Calculated properties

Q: What does DFT (r2SCAN) give for the (110) surface of FeZn2 (space group I4/mmm) (5.5 Å film) (remark: doubtful)?
A: The spin polarisation in the vicinity of the Fermi level is -46.49 %.